Computed values

MgPdIn₃ in P2₁/c, (100) face by RPBE (remark: relaxed again to a volume 9% larger than its try's) → DFT-RPBE adsorption energy E_ads of N 1.21 eV